First-principles data

| formula | case | method | result |
|---|---|---|---|
| isolated neutral Li–Kr atom pair | in the lowest electronic state located | scalar-relativistic r2SCAN | E_HOMO at R = 2.4 Å -2.75 eV; E_HOMO at R = 2.6 Å -2.83 eV; E_HOMO at R = 2.8 Å -2.91 eV; E_HOMO at R = 3 Å -2.99 eV; E_HOMO at R = 3.25 Å -3.08 eV |
| an isolated pair of neutral S and Cl atoms | lowest electronic state found | scalar-relativistic r2SCAN | E_HOMO at R = 1.6 Å -4.92 eV; E_HOMO at R = 1.8 Å -5.54 eV |
| an isolated pair of neutral P and Fe atoms | lowest electronic state found | scalar-relativistic r2SCAN | E_HOMO at R = 1.1 Å -3.79 eV; E_HOMO at R = 1.2 Å -4.13 eV; E_HOMO at R = 1.3 Å -4.43 eV; E_HOMO at R = 1.4 Å -4.57 eV; E_HOMO at R = 1.5 Å -4.63 eV; E_HOMO at R = 1.6 Å -4.66 eV |
| isolated neutral Au–Hg atom pair | in the lowest electronic state located | scalar-relativistic r2SCAN | E_HOMO at R = 0.45 Å -4.05 eV; E_HOMO at R = 0.5 Å -4.20 eV; E_HOMO at R = 0.6 Å -1.99 eV; E_HOMO at R = 0.7 Å -2.25 eV; E_HOMO at R = 0.8 Å -2.92 eV; E_HOMO at R = 0.9 Å -4.18 eV |
| isolated neutral Ag–Hf atom pair | in the lowest electronic state located | scalar-relativistic r2SCAN | E_HOMO at R = 0.4 Å -3.86 eV; E_HOMO at R = 0.45 Å -4.33 eV; E_HOMO at R = 0.5 Å -3.95 eV; E_HOMO at R = 0.6 Å -3.17 eV; E_HOMO at R = 0.7 Å -3.98 eV; E_HOMO at R = 0.8 Å -4.12 eV |
| isolated neutral Cd–Sb atom pair | in the lowest electronic state located | scalar-relativistic r2SCAN | E_HOMO at R = 1.4 Å -5.55 eV; E_HOMO at R = 1.5 Å -5.35 eV; E_HOMO at R = 1.6 Å -5.20 eV; E_HOMO at R = 1.8 Å -4.94 eV; E_HOMO at R = 2 Å -4.71 eV; E_HOMO at R = 2.2 Å -4.50 eV |
| an isolated pair of neutral Co and Kr atoms | lowest electronic state found | scalar-relativistic r2SCAN | E_HOMO at R = 1.2 Å -4.82 eV; E_HOMO at R = 1.3 Å -5.00 eV; E_HOMO at R = 1.4 Å -4.62 eV; E_HOMO at R = 1.5 Å -4.32 eV; E_HOMO at R = 1.6 Å -4.11 eV; E_HOMO at R = 1.8 Å -4.04 eV |
| isolated neutral Rb–Cs atom pair | in the lowest electronic state located | scalar-relativistic r2SCAN | E_HOMO at R = 3.75 Å -2.47 eV |
| isolated neutral Li–Cs atom pair | in the lowest electronic state located | scalar-relativistic r2SCAN | E_HOMO at R = 1.4 Å -2.28 eV; E_HOMO at R = 1.5 Å -2.27 eV; E_HOMO at R = 1.6 Å -2.27 eV; E_HOMO at R = 1.8 Å -2.26 eV; E_HOMO at R = 2 Å -2.22 eV; E_HOMO at R = 2.2 Å -2.91 eV |
| an isolated pair of neutral Na and Ar atoms | lowest electronic state found | scalar-relativistic r2SCAN | E_HOMO at R = 2.6 Å -2.79 eV; E_HOMO at R = 2.8 Å -2.84 eV; E_HOMO at R = 3 Å -2.90 eV; E_HOMO at R = 3.25 Å -2.96 eV |
| an isolated pair of neutral Zn and Kr atoms | lowest electronic state found | scalar-relativistic r2SCAN | E_HOMO at R = 2 Å -4.42 eV; E_HOMO at R = 2.2 Å -4.76 eV; E_HOMO at R = 2.4 Å -5.10 eV; E_HOMO at R = 2.6 Å -5.39 eV; E_HOMO at R = 2.8 Å -5.63 eV; E_HOMO at R = 3 Å -5.82 eV |
| an isolated pair of neutral Mo and Hg atoms | lowest electronic state found | scalar-relativistic r2SCAN | E_HOMO at R = 1.5 Å -3.93 eV; E_HOMO at R = 1.6 Å -3.52 eV; E_HOMO at R = 1.8 Å -3.45 eV; E_HOMO at R = 2 Å -3.78 eV; E_HOMO at R = 2.2 Å -4.01 eV; E_HOMO at R = 2.4 Å -4.17 eV |
| isolated neutral C–Co atom pair | in the lowest electronic state located | scalar-relativistic r2SCAN | E_HOMO at R = 0.35 Å -4.72 eV; E_HOMO at R = 0.4 Å -4.73 eV; E_HOMO at R = 0.45 Å -4.72 eV; E_HOMO at R = 0.5 Å -4.69 eV; E_HOMO at R = 0.6 Å -3.59 eV; E_HOMO at R = 0.7 Å -3.53 eV |
| isolated neutral He–Sc atom pair | in the lowest electronic state located | scalar-relativistic r2SCAN | E_HOMO at R = 0.05 Å -3.31 eV; E_HOMO at R = 0.07 Å -3.65 eV; E_HOMO at R = 0.1 Å -3.52 eV; E_HOMO at R = 0.125 Å -3.28 eV; E_HOMO at R = 0.15 Å -3.39 eV; E_HOMO at R = 0.2 Å -3.34 eV |
| an isolated pair of neutral B and Mo atoms | lowest electronic state found | scalar-relativistic r2SCAN | E_HOMO at R = 0.4 Å -3.80 eV; E_HOMO at R = 0.45 Å -3.41 eV; E_HOMO at R = 0.5 Å -3.12 eV; E_HOMO at R = 0.6 Å -2.76 eV; E_HOMO at R = 0.7 Å -2.60 eV; E_HOMO at R = 0.8 Å -2.56 eV |
| isolated neutral Ti–Kr atom pair | in the lowest electronic state located | scalar-relativistic r2SCAN | E_HOMO at R = 0.6 Å -3.58 eV; E_HOMO at R = 0.7 Å -3.48 eV; E_HOMO at R = 0.8 Å -3.47 eV; E_HOMO at R = 0.9 Å -3.90 eV; E_HOMO at R = 1 Å -3.71 eV; E_HOMO at R = 1.1 Å -4.03 eV |